Calculated properties

Within r2SCAN shifted to the HSE06 gap, V2MgSr3O9 (#164) is found to have a refractive index at long wavelengths of 2.34, an electronic permittivity of 5.46, a refractive index at 589 nm of 2.51, a birefringence at long wavelengths of 0.077, a birefringence at 589 nm of 0.118 and an onset of direct absorption at 1 per μm of 2.87 eV. SnInTlBr6 (#149) was studied in r2SCAN+rVV10 shifted to the HSE06 gap, where its refractive index at long wavelengths equals 2.08, its electronic permittivity equals 4.33, its refractive index at 589 nm equals 2.19, its birefringence at long wavelengths equals 0.035, its birefringence at 589 nm equals 0.036 and its onset of direct absorption at 1 per μm equals 3.01 eV. Within r2SCAN+U shifted to the HSE06 gap, RuRhNiO6 (#163) is found to have a refractive index at long wavelengths of 4.44, an electronic permittivity of 19.7, a refractive index at 589 nm of 2.30, a birefringence at long wavelengths of 0.810, a birefringence at 589 nm of 0.268 and an onset of direct absorption at 1 per μm of 0.91 eV. Within r2SCAN shifted to the HSE06 gap, PuCrCdO6 (#163) is found to have a refractive index at long wavelengths of 2.69, an electronic permittivity of 7.24, a refractive index at 589 nm of 2.21, a birefringence at long wavelengths of 0.591, a birefringence at 589 nm of 0.508 and an onset of direct absorption at 1 per μm of 1.69 eV. Within r2SCAN+rVV10 shifted to the HSE06 gap, NaIn2PuI6 (R3) is found to have a refractive index at long wavelengths of 2.08, an electronic permittivity of 4.34, a refractive index at 589 nm of 2.19, a birefringence at long wavelengths of 0.052, a birefringence at 589 nm of 0.078 and an onset of direct absorption at 1 per μm of 2.38 eV. Within r2SCAN shifted to the HSE06 gap, Yb(BH4)2 (ytterbium(II) borohydride) (#70) is found to have a refractive index at long wavelengths of 1.78, an electronic permittivity of 3.17, a refractive index at 589 nm of 1.85, a birefringence at long wavelengths of 0.054, a birefringence at 589 nm of 0.073 and a Abbe number of 10. Fe2CuH2As2O10 (#2) was studied in r2SCAN+U shifted to the HSE06 gap, where its refractive index at long wavelengths equals 1.90, its electronic permittivity equals 3.63, its refractive index at 589 nm equals 1.96, its birefringence at long wavelengths equals 0.113, its birefringence at 589 nm equals 0.138 and its Abbe number equals 20. Within r2SCAN+rVV10 shifted to the HSE06 gap, RbPdUS3 (Cmcm) is found to have a refractive index at long wavelengths of 2.97, an electronic permittivity of 8.79, a refractive index at 589 nm of 2.66, a birefringence at long wavelengths of 0.966, a birefringence at 589 nm of 0.947 and an onset of direct absorption at 1 per μm of 1.28 eV. Within r2SCAN+U shifted to the HSE06 gap, Cr2Sr3O8 (#2) is found to have a refractive index at long wavelengths of 2.02, an electronic permittivity of 4.07, a refractive index at 589 nm of 2.20, a birefringence at long wavelengths of 0.045, a birefringence at 589 nm of 0.090 and an onset of direct absorption at 1 per μm of 2.30 eV. Eu4OI6 (#186) was studied in r2SCAN+rVV10 shifted to the HSE06 gap, where its refractive index at long wavelengths equals 2.07, its electronic permittivity equals 4.28, its refractive index at 589 nm equals 2.14, its birefringence at long wavelengths equals 0.020, its birefringence at 589 nm equals 0.027 and its Abbe number equals 17. Within r2SCAN+U shifted to the HSE06 gap, Ti3O5 (trititanium pentaoxide) (#12) is found to have a refractive index at long wavelengths of 2.47, an electronic permittivity of 6.11, a refractive index at 589 nm of 3.03, a birefringence at long wavelengths of 0.290, a birefringence at 589 nm of 1.329 and an onset of direct absorption at 1 per μm of 1.57 eV. In the lab, Ti3O5 (C2/m) shows a refractive index of 2.32 (at 589 nm, greatest principal value). Within r2SCAN shifted to the HSE06 gap, BaWN3 (C2/m) is found to have a refractive index at long wavelengths of 2.75, an electronic permittivity of 7.55, a refractive index at 589 nm of 3.49, a birefringence at long wavelengths of 0.702, a birefringence at 589 nm of 1.393 and an onset of direct absorption at 1 per μm of 2.10 eV. Na2HF4 (#10) was studied in r2SCAN shifted to the HSE06 gap, where its refractive index at long wavelengths equals 1.37, its electronic permittivity equals 1.88, its refractive index at 589 nm equals 1.39, its birefringence at long wavelengths equals 0.302, its birefringence at 589 nm equals 0.348 and its Abbe number equals 21. Within r2SCAN shifted to the HSE06 gap, PdMgCsF6 (#74) is found to have a refractive index at long wavelengths of 1.65, an electronic permittivity of 2.72, a refractive index at 589 nm of 1.73, a birefringence at long wavelengths of 0.195, a birefringence at 589 nm of 0.329 and an onset of direct absorption at 1 per μm of 2.89 eV. MnH2F6 (C2/c) was studied in r2SCAN+U+rVV10 shifted to the HSE06 gap, where its refractive index at long wavelengths equals 1.57, its electronic permittivity equals 2.46, its refractive index at 589 nm equals 1.59, its birefringence at long wavelengths equals 0.087, its birefringence at 589 nm equals 0.093 and its Abbe number equals 33. PbRb2P4O12 (#82) was studied in r2SCAN shifted to the HSE06 gap + SOC, where its refractive index at long wavelengths equals 1.63, its electronic permittivity equals 2.67, its refractive index at 589 nm equals 1.65, its birefringence at long wavelengths equals 0.022, its birefringence at 589 nm equals 0.024 and its Abbe number equals 50. Within r2SCAN+U shifted to the HSE06 gap, NaNiGaF6 (P42nm) is found to have a refractive index at long wavelengths of 1.46, an electronic permittivity of 2.13, a refractive index at 589 nm of 1.47, a birefringence at long wavelengths of 0.021, a birefringence at 589 nm of 0.022 and a Abbe number of 82. BaMoO4 (barium molybdate(VI)) (#141) was studied in r2SCAN shifted to the HSE06 gap, where its refractive index at long wavelengths equals 1.84, its electronic permittivity equals 3.39, its refractive index at 589 nm equals 1.88, its birefringence at long wavelengths equals 0.096, its birefringence at 589 nm equals 0.103 and its Abbe number equals 34. Within r2SCAN shifted to the HSE06 gap, LaOS (#64) is found to have a refractive index at long wavelengths of 2.27, an electronic permittivity of 5.15, a refractive index at 589 nm of 2.35, a birefringence at long wavelengths of 0.200, a birefringence at 589 nm of 0.237 and an onset of direct absorption at 1 per μm of 3.20 eV. Within r2SCAN shifted to the HSE06 gap, Zn(NO3)2 (zinc(II) nitrate) (#205) is found to have a refractive index at long wavelengths of 1.68, an electronic permittivity of 2.81, a refractive index at 589 nm of 1.70, a Abbe number of 40, an onset of direct absorption at 1 per μm of 5.62 eV and a calculated onset above band gap of 0.10 eV. Within r2SCAN+U shifted to the HSE06 gap, MnGeF4 (#31) is found to have a refractive index at long wavelengths of 1.60, an electronic permittivity of 2.57, a refractive index at 589 nm of 1.63, a birefringence at long wavelengths of 0.031, a birefringence at 589 nm of 0.037 and a Abbe number of 37. Within r2SCAN+rVV10 shifted to the HSE06 gap, K3La3HfSe8 (R-3m) is found to have a refractive index at long wavelengths of 2.31, an electronic permittivity of 5.32, a refractive index at 589 nm of 2.50, a birefringence at long wavelengths of 0.193, a birefringence at 589 nm of 0.277 and an onset of direct absorption at 1 per μm of 2.91 eV. ZnCrRhO4 (Imma) was studied in r2SCAN+U shifted to the HSE06 gap, where its refractive index at long wavelengths equals 2.25, its electronic permittivity equals 5.07, its refractive index at 589 nm equals 2.33, its birefringence at long wavelengths equals 0.052, its birefringence at 589 nm equals 0.055 and its Abbe number equals 20. Mo2WO8 (#12) was studied in r2SCAN+U+rVV10 shifted to the HSE06 gap, where its refractive index at long wavelengths equals 3.39, its electronic permittivity equals 11.5, its refractive index at 589 nm equals 1.41, its birefringence at long wavelengths equals 0.895, its birefringence at 589 nm equals 1.291 and its onset of direct absorption at 1 per μm equals 0.60 eV. C12H16N4O6S (#4) was studied in r2SCAN+rVV10 shifted to the HSE06 gap, where its refractive index at long wavelengths equals 1.75, its electronic permittivity equals 3.05, its refractive index at 589 nm equals 1.79, its birefringence at long wavelengths equals 0.286, its birefringence at 589 nm equals 0.332 and its Abbe number equals 24. GaZn2AsO6 (#15) was studied in r2SCAN shifted to the HSE06 gap, where its refractive index at long wavelengths equals 1.90, its electronic permittivity equals 3.63, its refractive index at 589 nm equals 1.94, its birefringence at long wavelengths equals 0.036, its birefringence at 589 nm equals 0.035 and its Abbe number equals 37. Mn7(PO4)6 (P-1) was studied in r2SCAN+U shifted to the HSE06 gap, where its refractive index at long wavelengths equals 1.87, its electronic permittivity equals 3.51, its refractive index at 589 nm equals 2.12, its birefringence at long wavelengths equals 0.229, its birefringence at 589 nm equals 0.621 and its onset of direct absorption at 1 per μm equals 2.04 eV. Within r2SCAN+U shifted to the HSE06 gap, YCr3(BO3)4 (R32) is found to have a refractive index at long wavelengths of 1.88, an electronic permittivity of 3.54, a refractive index at 589 nm of 1.91, a birefringence at long wavelengths of 0.074, a birefringence at 589 nm of 0.079 and a Abbe number of 42. KAgMnI4 (I-4) was studied in r2SCAN+U+rVV10 shifted to the HSE06 gap, where its refractive index at long wavelengths equals 1.97, its electronic permittivity equals 3.86, its refractive index at 589 nm equals 2.04, its birefringence at long wavelengths equals 0.120, its birefringence at 589 nm equals 0.137 and its Abbe number equals 19. Within r2SCAN+U shifted to the HSE06 gap, Mn3NiY4O12 (#2) is found to have a refractive index at long wavelengths of 2.40, an electronic permittivity of 5.76, a refractive index at 589 nm of 2.75, a birefringence at long wavelengths of 0.133, a birefringence at 589 nm of 0.506 and an onset of direct absorption at 1 per μm of 1.83 eV. Within r2SCAN shifted to the HSE06 gap + SOC, LiNH3At (#4) is found to have a refractive index at long wavelengths of 1.81, an electronic permittivity of 3.29, a refractive index at 589 nm of 1.88, a birefringence at long wavelengths of 0.054, a birefringence at 589 nm of 0.061 and a Abbe number of 18. Within r2SCAN+rVV10 shifted to the HSE06 gap, C6H10N2O2 (P-1) is found to have a refractive index at long wavelengths of 1.64, an electronic permittivity of 2.69, a refractive index at 589 nm of 1.66, a birefringence at long wavelengths of 0.136, a birefringence at 589 nm of 0.149 and a Abbe number of 52.